## As22Te78 glass
r²SCAN+rVV10 results
remark: a learned potential made the glass
specific mass: 5.54 g/cc